First-principles data

Within HSE06 on r²SCAN geometries, a Ga atom (bonded to 4 O at 1.80 to 1.84 Å) in non-crystalline Ga-Zn oxide of metal composition Ga:Zn = 1:1 (non-defective cell, melt-quench realization 8) (remark: such values missed their lab check; a learned potential made the glass) is found to have a ⁷¹Ga quadrupolar coupling constant C_Q of -8.1 MHz.

Within r²SCAN on HSE06 geometries, the W(Si) defect in diamond cubic Si (charge -1, spin 1/2, about D2d symmetry, nucleus: Si with 4 Si at 2.35 to 2.36 Å, 3.88 Å from the atom with the most spin, mean of 8 alike) is found to have a net spin within the atom's Voronoi cell of 0.006 electrons.

The F(O)–In(Hf) pair in monoclinic HfO2 (charge -1, spin 1/2, on the O site with 3 Hf at a mean 2.08 Å, about C1 symmetry, nucleus: Hf with 7 O at 2.06 to 2.24 Å, 4.01 Å from the atom with the most spin) was studied in r²SCAN on HSE06 geometries (remark: this charge is never the stable one; the isotropic part lacks core polarization), where its isotropic hyperfine coupling constant of ¹⁷⁷Hf equals 6.09 MHz and its dipolar ¹⁷⁷Hf hyperfine coupling constant T (A∥ = a_iso + 2T) equals 0.66 MHz.

the reaction Mo(CO)6(g) + NH3(g) → MoN(s) + 6 CO(g) + 3/2 H2(g) was studied in RPBE//rev-vdW-DF2 (remark: this method missed its lab check, putting depositions too far uphill), where its ΔEel for the reaction equals 4.91 eV, its Gibbs reaction energy at 200 °C, all gases at 1 bar each equals 0.73 eV, its Gibbs reaction energy at 300 °C, all gases at 1 bar each equals -0.01 eV and its Gibbs reaction energy at 400 °C, all gases at 1 bar each equals -0.74 eV.

Within PBEsol on r²SCAN+rVV10 geometries, an unsupported (101) nanosheet comprising 8 cationic layers of orthorhombic Pca21-Hf0.5Zr0.5O2 (peroxide-forming O adatoms at a coverage of 1 per 37 Å² on each side, polar axis along [001], Hf and Zr on alternating planes) (remark: not checked against measurements; it may have no barrier to the lower form; only metastable) is found to have an electron potential energy in vacuum outside the positive polar surface minus that outside the negative one of -2.07 eV.

substitutional B on a threefold-coordinated Ge site with three Ge neighbors near the GeO2/Ge(001) interface (0.8 angstroms inside the germanium from interface 1) was studied in HSE (remark: one site in one model; this method missed its lab check), where its E(0/-1) − EV, with EV of Ge equals 0.34 eV.

One impact of a neutral 25 eV Ar atom on free sheet of graphene (incident along the normal, aimed at a point 0.1 Å from the middle of the widest gap between the top atoms, on a line that passes 1.32 Å from C at the top and 1.36 Å from C at the top, slab at 0 K, depths below the host's highest atom, negative above it) was studied in r²SCAN molecular dynamics (remark: one trajectory, not a mean), where its potential energy gained by the system at time 1.2 fs equals -0.02 eV, its potential energy gained by the system at time 7.1 fs equals 0.45 eV, its potential energy gained by the system at time 13.2 fs equals 3.67 eV, its potential energy gained by the system at time 20.4 fs equals 13.05 eV, its potential energy gained by the system at time 22.3 fs equals 14.74 eV and its potential energy gained by the system at time 48 fs equals 12.24 eV.

Within LAK on r²SCAN geometries, a Zn atom (bonded to 4 O; 3.28 Å from the defect) at an O vacancy holding one H (charge +1; as H on metal; the missing O was bonded to 1 Ga and 3 Zn; nearest metals Zn at 1.8 Å, Zn at 1.8 Å, Zn at 2.2 Å, Ga at 2.7 Å and Zn at 3.3 Å) in amorphous phase of In-Ga-Zn-O with 1:1:2 cation stoichiometry (remark: such values missed their lab check; a learned potential made the glass) is found to have a ⁶⁷Zn C_Q of -22.6 MHz.

the aqueous reaction H3PO4 + TiF3(OSi(OH)3) → TiF3(OP(O)(OH)2) + Si(OH)4 (undissociated molecules at 1 mol/L in pure water, no explicit solvent) was studied in DLPNO-CCSD(T)/CBS//B3LYP-D4 plus ωB97M-V/SMD solvation (remark: checked against only a few measurements), where its ΔG at 25 °C equals 9.6 kJ/mol.

the reaction of the H2F3⁻ anion with Si(OSiH3)(OH)2–OH (model compound for SiO2) that cleaves the Si–O linkage in water (with 3 extra explicit water molecules and 1 M etchant, via an associative route) was studied in LC-ωPBE-D3(BJ)/SMD//B3LYP-D4 (remark: this method missed its lab check), where its Gibbs free energy of activation ΔG‡ at 25 °C for the greatest climb from the reactants or any previously reached minimum equals 55.5 kJ/mol and its log₁₀(k_TST/s⁻¹) per bond (25 °C, [etchant] = 1 M) equals 3.1.

AlSb (F-43m) (in shear on (111) along [11-2], other stresses relaxed) was studied in r²SCAN, where its interatomic distance of the most elongated Al-Sb neighbor pair at 38.5% applied shear strain equals 2.745 Å, its interatomic distance of the most elongated Al-Sb neighbor pair at 42% applied shear strain equals 2.752 Å and its interatomic distance of the most elongated Al-Sb neighbor pair at 45.5% applied shear strain equals 2.758 Å.

The reaction O-Co(MeCp)* + H2O → O-Co(OH)* + MeCpH (co-reactant's ligand exchange; following O-H* + Co(MeCp)2 → O-Co(MeCp)* + MeCpH; the grafted Co is bonded to one O and one OH of the surface) on α-cristobalite SiO2(101) with 4.9 single Si-OH groups per nm² (surface cell area 1.63 nm²) was studied in transition-state theory on r²SCAN+rVV10 (remark: this method missed its lab check on barriers; a higher saddle may lie on the way; a spin crossing wasn't calculated; the products lie above the transition state; the reference surface relaxed to a lower form), where its log₁₀ of the first-order rate constant for reaction from the adsorbed state, in s⁻¹, at 300 °C equals 3.9 and its log₁₀ of the first-order rate constant for reaction from the adsorbed state, in s⁻¹, at 400 °C equals 5.3.